HSE06 hybrid DFT run on HfPdCuGa [F-43m, cubic], (110) face, thickness t = 6.6 Å finished: work function φ = 4.3 eV
DFT-LDA run on Au3Sb2 [Ibam], Ga substituting for Sb, 1 in 12 finished: N(E) within ~0.4 eV of EF = 0.399 states/eV per atom
r2SCAN meta-GGA run on Co4Pd3Ni3 [Cm, monoclinic], Fe incorporated on the Ni sublattice (next to 5 Co, 4 Ni and 3 Pd), 1 in every 9 substituted finished: N(E) within ~0.4 eV of EF = 0.925 states/eV per atom, near-EF spin polarization = -71.42 %, total magnetic moment per cell = 35.1 Bohr magnetons, largest local spin magnetic moment μ_spin = 3.217 Bohr magnetons
MACE-MPA-0 (machine-learned potential) run on Sr2SiO4 [Fddd] (remark: without LO-TO splitting) finished: top zone-centre optical mode = 868 cm^-1
HSE06 hybrid DFT run on TaMn2B4 [Immm], (010) surface, 4.7 Å film finished: total magnetic moment per atom = 0.9 μB per atom
HSE06 hybrid DFT run on LuMn2C2 [Fddd, orthorhombic] finished: volume per atom = 11 Å^3/atom
PET-OMat-S+D3(BJ) (machine-learned potential) run on AuPS2 [Pm, monoclinic], 2D sheet, 1L nanosheet finished: ΔEf = -0.1 eV/atom
r2SCAN meta-GGA run on Ti4Pd3Pt [Fmm2, orthorhombic] finished: density = 9.472 g/cc, mean NN distance = 2.716 Å, lattice constant a = 5.553 Å, lattice parameter b = 9.171 Å, c lattice constant = 9.718 Å, mean interatomic distance between platinum and its 12 nearest neighbouring atoms = 2.793 Å
GGA-PBEsol run on MnNiF6 [R-3, rhombohedral], (11-20) face, thickness t = 9.9 Å (remark: doubtful: the gap is so narrow that the bands may be crossed or inverted) finished: calculated E_gap = 0.1 eV
TM run on Zr2Rh25 [I4/mmm], middle pair finished: N(E) within ~0.4 eV of EF = 1.295 states/eV per atom
HSE06 hybrid DFT run on ZrNbMoIr [F-43m, cubic] finished: ΔEf = -0.6 eV/atom
r2SCAN meta-GGA run on Li3SbNi2O6 [C2/m], (010) surface, 4.5 Å film finished: largest local spin magnetic moment μ_spin = 1.576 Bohr magnetons